Calculated properties

Task: estimate the RPBE//r²SCAN+rVV10 result for the reaction SiH3CH3(g) → SiH2CH3* + H* (dissociative adsorption) at the two atoms of one dimer (bare Ge and bare Ge) on Ge(001)-(2×1):Cl surface, apart from the reacting sites (2.56 nm² supercell) (remark: r2SCAN+rVV10 missed its lab check on barriers).
Answer: activation barrier (from the adsorbed state) 0.60 eV, transition-state energy (relative to the separated reactants) 0.63 eV and reverse barrier 1.46 eV

Q: What does rev-vdW-DF2//r²SCAN+rVV10 give for the etch step (*O)2SiF2 + SF4(g) → (*O)SiF3 + *OSF3 (SF4 breaking the Si-O back bond; once the site has reacted with 1 HF) on α-cristobalite SiO₂(101) at a single-silanol coverage of 4.9 groups/nm² (cell area 1.63 nm²) (remark: r2SCAN+rVV10 missed its lab check on barriers)?
A: The activation barrier (from the adsorbed state) is 1.22 eV, the transition-state energy (relative to the separated reactants) is 0.74 eV, the reverse barrier is 0.25 eV and the overall barrier (largest rise from any state to a later one) is 1.22 eV.

Task: estimate the HSE06-D3(BJ)//r²SCAN+rVV10 with a CCSD(T) cluster correction result for the reaction N-H* + MoO2Cl2 → N-MoO2Cl* + HCl (first ligand exchange) on NH₂/H-terminated Si(100)-(2×1), one of each per dimer, with all NH₂ groups on the same side of the dimer row (1.18 nm² supercell) (remark: r2SCAN+rVV10 missed its lab check on barriers).
Answer: activation barrier (from the adsorbed state) 0.62 eV, reverse barrier (from an intermediate) 0.48 eV and overall barrier (largest rise from any state to a later one, desorption included) 1.15 eV

Q: What does RPBE//r²SCAN+rVV10 give for the etch step (*GeH)(*Si)2SiH + HF(g) → (*Si)2SiHF + *GeH2 (HF breaking the Si-Ge dimer bond) on Si0.5Ge0.5(100)-(2×1), with one H on each dimer atom (at the Si that starts bonded to H at 1.49, Si at 2.35, Si at 2.36 and Ge at 2.46 Å, whose 2.46 Å bond breaks, 1.22 nm² cell) (remark: r2SCAN+rVV10 missed its lab check on barriers; one random arrangement of the alloy)?
A: The activation barrier (from the adsorbed state) is 1.39 eV, the transition-state energy (relative to the separated reactants) is 1.42 eV and the reverse barrier is 2.14 eV.